First-principles data

Task: estimate the r2SCAN meta-GGA result for NiAs-type MgSe (P63/mmc) (+1% biaxial strain in the (0001) plane).
Answer: E(ε) − E(0) 1.954 meV per atom and mean biaxial stress (tension positive) 1.538 GPa

Task: estimate the r2SCAN meta-GGA result for InGaN2 (P3m1) (-2% uniaxial strain along [0001]).
Answer: E(ε) − E(0) 4.760 meV per atom and σ<sub>uniaxial</sub> (tensile > 0) -5.255 GPa

Q: What does LDA+U give for cuprite (dicopper oxide) (uniaxial strain ε = +0.75% along [111])?
A: The E(ε) − E(0) is 0.027 meV per atom and the σ<sub>uniaxial</sub> (tensile > 0) is 0.078 GPa.

Task: estimate the GGA-PBEsol result for CsI<sub>2</sub> (C2/m) (+4.5% shear deformation between [010] and [100]).
Answer: E(ε) − E(0) 0.783 meV per atom and τ<sub>shear</sub> 0.108 GPa

Q: What does MACE-MPA-0 (machine-learned potential) give for Ba<sub>2</sub>Sr<sub>2</sub>InGa<sub>3</sub>Al<sub>4</sub> (I4mm) (+1.5% shear deformation between [110] and [001])?
A: The E(ε) − E(0) is 0.401 meV per atom and the τ<sub>shear</sub> is 0.303 GPa.

Q: What does r2SCAN meta-GGA give for YLuV<sub>2</sub>Se<sub>8</sub> (I-4) ((001) plane strained biaxially by +0.75%)?
A: The E(ε) − E(0) is 0.837 meV per atom and the mean biaxial stress (tension positive) is 0.722 GPa.

Task: estimate the GGA-PBEsol result for CoSb2-type iridium dinitride (+2.4% strain along the [010] axis, no transverse cell relaxation).
Answer: E(ε) − E(0) 13.42 meV per atom and σ<sub>uniaxial</sub> (tensile > 0) 19.05 GPa

Task: estimate the r2SCAN+rVV10 result for SrPb<sub>2</sub>O<sub>2</sub>I<sub>2</sub> (C2/m) ((001) plane strained biaxially by +1%).
Answer: E(ε) − E(0) 1.146 meV per atom and mean biaxial stress (tension positive) 0.663 GPa

Q: What does r2SCAN meta-GGA give for Cu3AgCl4 (I-42m) (+0.8% biaxial strain in the (001) plane)?
A: The E(ε) − E(0) is 0.166 meV per atom and the mean biaxial stress (tension positive) is 0.159 GPa.

Task: estimate the MACE-MPA-0 (machine-learned potential) result for CuAgZnSiSTe<sub>3</sub> (P1) ((001) plane strained biaxially by -0.8%).
Answer: E(ε) − E(0) 0.521 meV per atom and mean biaxial stress (tension positive) -0.392 GPa

Q: What does rVV10 give for rhombohedral Bi2Te3 (R-3m) (+3% uniaxial strain along [11-20])?
A: The E(ε) − E(0) is 4.225 meV per atom and the σ<sub>uniaxial</sub> (tensile > 0) is 1.242 GPa.

Q: What does BLYP give for lanthanum diselenide (Immm) ((010) plane strained biaxially by +2.25%)?
A: The E(ε) − E(0) is 6.705 meV per atom and the mean biaxial stress (tension positive) is 1.430 GPa.

Task: estimate the GGA-PBEsol result for Al2WO6 (P-31m) (-3.6% biaxial strain in the (0001) plane).
Answer: E(ε) − E(0) 38.05 meV per atom and mean biaxial stress (tension positive) -18.90 GPa

Q: What does PET-OMAD-S+D3(BJ) (machine-learned potential) give for orthorhombic tridymite (SiO2) (C2221) (+1.6% uniaxial strain along [100])?
A: The E(ε) − E(0) is 0.570 meV per atom and the σ<sub>uniaxial</sub> (tensile > 0) is 0.799 GPa.

Task: estimate the GFN1-xTB (tight binding) result for platinous sulfide (P4<sub>2</sub>/mmc) (uniaxial strain ε = -0.5% along [100]).
Answer: E(ε) − E(0) 0.091 meV per atom and σ<sub>uniaxial</sub> (tensile > 0) -0.307 GPa

Q: What does r2SCAN+D3(BJ) give for zinc(II) sulfide (P6<sub>3</sub>mc) ((0001) plane strained biaxially by +3%)?
A: The E(ε) − E(0) is 17.08 meV per atom and the mean biaxial stress (tension positive) is 4.554 GPa.